- Nb2Mo2AlC3 [#194], interstitial phosphorus: r2SCAN (remark: for that concentration alone, with the framework broken) P–host binding energy for a single guest atom 0.50 eV
- monoclinic Nb6C5, interstitial phosphorus: r2SCAN P–host binding energy for a single guest atom -1.43 eV, lattice volume expansion due to a single phosphorus interstitial 12.5 Å^3, change in total magnetic moment of the cell on adding one P atom 0.00 Bohr magnetons